Simulation summary

According to rev-vdW-DF2, TePBr (space group P3m1) has a min. optical phonon freq. at Γ (imag. as negative) of 81.98 cm-1, a κ<sub>l</sub>,avg (300 K) of 4.290 W m-1 K-1, a phonon thermal conductivity κ<sub>ph</sub> in the plane normal to c at 300 K of 5.748 W m-1 K-1, a κ<sub>L</sub> along the c axis at 300 K of 1.374 W m-1 K-1 and a mean κ<sub>lat</sub> of the monoisotopic crystal at T = 300 K of 4.352 W m-1 K-1.

At the DFT-PBEsol level, La2PdNiSb2 (space group P-6m2) shows a min. optical phonon freq. at Γ (imag. as negative) of -49.31 cm-1.

At the PET-OMat-S (machine-learned potential) level, IrNiPtSi₃ (space group R3m, No. 160) (fixed CoPtNiSi₃ cell) shows a min. optical phonon freq. at Γ (imag. as negative) of 98.50 cm-1.

According to rVV10, HfTeSe (space group C2/m) ((100) in-plane biaxial strain of +1.5%, no out-of-plane cell relaxation) has a min. optical phonon freq. at Γ (imag. as negative) of 49.53 cm-1.

According to DFT-PBEsol, LaNiO<sub>4</sub> (space group P-1) (uniaxial strain ε = +1% along [001]) has a min. optical phonon freq. at Γ (imag. as negative) of 100.4 cm-1.

According to hybrid DFT (HSE06), Rb<sub>3</sub>CuI<sub>2</sub> (space group Immm) has a min. optical phonon freq. at Γ (imag. as negative) of 36.90 cm-1.

At the PBEsol+SOC level, OsPdBi (space group F-43m) shows a min. optical phonon freq. at Γ (imag. as negative) of 141.3 cm-1.

According to DFT (r2SCAN), NbCoRuSi<sub>2</sub> (space group I-4m2) (same cell size and shape as NbCoNiSi<sub>2</sub>) has a min. optical phonon freq. at Γ (imag. as negative) of 144.4 cm-1.

At the hybrid DFT (HSE06) level, Au2AgPdIn2 (space group P-4m2) shows a min. optical phonon freq. at Γ (imag. as negative) of 62.78 cm-1.

At the DFT-PBEsol level, SrMgSb (space group I4/mmm) (same cell size and shape as CaMgSb) shows a min. optical phonon freq. at Γ (imag. as negative) of 69.40 cm-1.

According to PET-OMat-S (machine-learned potential), PdSe2 (space group P21/c) (at 2 GPa) has a min. optical phonon freq. at Γ (imag. as negative) of 73.49 cm-1.

At the DFT-PBEsol level, CdHg2Zn3Se6 (space group Pmm2) shows a min. optical phonon freq. at Γ (imag. as negative) of 20.44 cm-1, a κ<sub>l</sub>,avg (300 K) of 1.609 W m-1 K-1 and a mean κ<sub>lat</sub> of the monoisotopic crystal at T = 300 K of 1.629 W m-1 K-1.

According to WC, CsGeO<sub>6</sub>I (space group P312) has a min. optical phonon freq. at Γ (imag. as negative) of 56.56 cm-1.

According to PET-OMat-S (machine-learned potential), La<sub>6</sub>As<sub>2</sub>Se<sub>3</sub>S (space group C2) (same cell size and shape as La<sub>6</sub>P<sub>2</sub>Se<sub>3</sub>S) has a min. optical phonon freq. at Γ (imag. as negative) of 73.20 cm-1.

At the DFT-PBEsol level, Mo3GaC2 (space group P63/mmc) shows a min. optical phonon freq. at Γ (imag. as negative) of 54.16 cm-1.

According to HISS, CsKCaBrI<sub>3</sub> (space group Imm2) has a min. optical phonon freq. at Γ (imag. as negative) of -42.33 cm-1.

At the DFT (r2SCAN) level, InHf<sub>2</sub>Ti (space group P4/mmm) shows a min. optical phonon freq. at Γ (imag. as negative) of 80.10 cm-1.

At the PET-MAD-S 1.6+D3(BJ) (machine-learned potential) level, AlRhF<sub>6</sub> (space group R-3) shows a min. optical phonon freq. at Γ (imag. as negative) of 178.8 cm-1.

At the hybrid DFT (HSE06) level, Sc<sub>2</sub>MoAl<sub>2</sub>Ga (space group C2/m) (shear strain of +5.4% between the [010] and [100] directions) shows a min. optical phonon freq. at Γ (imag. as negative) of 126.6 cm-1.

At the DFT-PBEsol level, RbK₂H₂F (space group I4/mmm, no. 139) (-0.75% equibiaxial strain in (001)) shows a min. optical phonon freq. at Γ (imag. as negative) of 61.35 cm-1, a one-third of the trace of the high-frequency dielectric tensor of 2.604, a n<sub>avg</sub> (long-wavelength limit, mean over directions) of 1.614 and a birefringence (n<sub>e</sub> − n<sub>o</sub>) of 0.004.

At the DFT-PBEsol level, Na2Ag2Al (space group Immm) shows a min. optical phonon freq. at Γ (imag. as negative) of 65.34 cm-1.

At the r²SCAN+D3(BJ) level, TiPt<sub>2</sub>Se<sub>4</sub>Te<sub>2</sub> (space group P-3m1) (uniaxial strain ε = -2% along [11-20]) shows a min. optical phonon freq. at Γ (imag. as negative) of 25.83 cm-1.

According to PET-OMat-S (machine-learned potential), Pb<sub>2</sub>Sn<sub>2</sub>Se<sub>2</sub>STe (space group Cm) (under biaxial strain of +1% in the (001) plane) has a min. optical phonon freq. at Γ (imag. as negative) of -44.75 cm-1.

According to HISS, ScHgGaAl (space group Pmmm) has a min. optical phonon freq. at Γ (imag. as negative) of 82.50 cm-1.

At the DFT-PBEsol level, Ca<sub>3</sub>AlO (space group Pm-3m) (uniaxial strain ε = +1% along [110]) shows a min. optical phonon freq. at Γ (imag. as negative) of 146.2 cm-1.

At the MACE-MPA-0 (machine-learned potential) level, V2Cr3 (space group I4/mmm) (-0.5% biaxial strain in the (110) plane) shows a min. optical phonon freq. at Γ (imag. as negative) of 134.3 cm-1.

According to DFT (r2SCAN), Ca<sub>2</sub>InSbO<sub>6</sub> (space group C2/m) (under biaxial strain of -1.6% in the (100) plane) has a min. optical phonon freq. at Γ (imag. as negative) of 65.81 cm-1, a one-third of the trace of the high-frequency dielectric tensor of 3.835 and a n<sub>avg</sub> (long-wavelength limit, mean over directions) of 1.958.

According to DFT-PBEsol, Pd2AgSn2 (space group P3m1) has a min. optical phonon freq. at Γ (imag. as negative) of 77.47 cm-1, a phonon contribution to the basal-plane electrical resistivity at 300 K of 14.64 μΩ cm, a c-axis resistivity due to electron-phonon scattering at 300 K of 29.29 μΩ cm, an electron-phonon coupling parameter of 0.378 and an average distance an electron travels between collisions at 300 K of 9.237 nm.

According to DFT-PBEsol, Li2HgSiSe2Te2 (space group Fmm2) (+3.6% shear strain between [010] and [100]) has a min. optical phonon freq. at Γ (imag. as negative) of 25.03 cm-1.

According to SevenNet-l3i5 (machine-learned potential), Co2NiGe2 (space group R3m) (+1.6% uniaxial strain along [11-20], other dimensions held) has a min. optical phonon freq. at Γ (imag. as negative) of 125.1 cm-1.

According to r²SCAN+rVV10, ZrHfGeS6 (space group P3m1) has a min. optical phonon freq. at Γ (imag. as negative) of 22.56 cm-1.

According to r²SCAN+D3(BJ)-ATM, KRbH<sub>2</sub>F<sub>4</sub> (space group I422) (4 GPa) has a min. optical phonon freq. at Γ (imag. as negative) of 62.13 cm-1, a one-third of the trace of the high-frequency dielectric tensor of 1.988, a n<sub>avg</sub> (long-wavelength limit, mean over directions) of 1.410 and a birefringence (n<sub>e</sub> − n<sub>o</sub>) of -0.017.